| Crystal | System | Functional | Remark | Result |
|---|---|---|---|---|
| amorphous-phase InGaZnO4 | Ga atom (bonded to 4 O; to 5 O without the defect; 2.51 Å from the defect) at an O vacancy (charge 0; the missing O was bonded to 3 In and 1 Ga; nearest metals In at 1.5 Å, In at 2.1 Å, Ga at 2.5 Å, In at 2.8 Å and Ga at 3.5 Å) | r²SCAN | such values missed their lab check; a learned potential made the glass | ⁷¹Ga quadrupolar coupling constant C_Q 9.9 MHz; EFG asymmetry parameter η 0.78 |
| amorphous Ga2O3 | Ga atom (bonded to 5 O; 3.60 Å from the defect) at interstitial H (charge +1; as a hydroxyl; nearest metals Ga at 2.5 Å, Ga at 2.6 Å, Ga at 2.6 Å, Ga at 3.2 Å and Ga at 3.3 Å) | LAK on r²SCAN geometries | such values missed their lab check; a learned potential made the glass | ⁷¹Ga quadrupolar coupling constant C_Q 20.6 MHz |
| amorphous In-Ga-Zn oxide (In:Ga:Zn = 2:1:1) | Ga atom (bonded to 6 O at 1.87 to 2.24 Å), defect-free, quenched sample 1 | HSE06 on r²SCAN geometries | such values missed their lab check; a learned potential made the glass | ⁷¹Ga quadrupolar coupling constant C_Q 8.4 MHz |
| amorphous In-Ga-Zn oxide (In:Ga:Zn = 1:3:2) | Ga atom (bonded to 4 O; 3.09 Å from the defect) at an O vacancy holding one H (charge -1; as H on metal; the missing O was bonded to 1 In, 1 Ga and 1 Zn; nearest metals Zn at 1.5 Å, Ga at 1.6 Å, In at 2.4 Å, Ga at 3.1 Å and Zn at 3.3 Å) | LAK on r²SCAN geometries | such values missed their lab check; a learned potential made the glass; the structure isn't a minimum in HSE06; metals trap two of the electrons, and in HSE06 such forms are almost never as stable as charge +1 | ⁷¹Ga quadrupolar coupling constant C_Q 16.1 MHz |
| amorphous indium gallium oxide with an atomic In:Ga ratio of 1:5 | Ga atom (bonded to 4 O; 3.86 Å from the defect) at an O vacancy holding two H (charge +2; as one H on metal and a hydroxyl; the missing O was bonded to 1 In and 3 Ga; nearest metals Ga at 1.9 Å, Ga at 2.2 Å, Ga at 2.3 Å, In at 2.5 Å and Ga at 3.6 Å) | LAK on r²SCAN geometries | such values missed their lab check; a learned potential made the glass | ⁷¹Ga quadrupolar coupling constant C_Q 28.6 MHz |
| a-InGaZnO (In:Ga:Zn = 3:1:2) | Ga atom (bonded to 4 O at 1.82 to 1.93 Å), defect-free, melt-quenched sample 5 | r²SCAN | such values missed their lab check; a learned potential made the glass; the sign means little, as η is near 1 | ⁷¹Ga quadrupolar coupling constant C_Q 16.0 MHz; EFG asymmetry parameter η 0.96 |
| a-InGaZnO (In:Ga:Zn = 2:2:1) | Ga atom (bonded to 4 O at 1.82 to 1.89 Å) (the higher in coupling of 2 such), defect-free, melt-quenched sample 7 | HSE06 on r²SCAN geometries | such values missed their lab check; a learned potential made the glass | ⁷¹Ga quadrupolar coupling constant C_Q 16.3 MHz |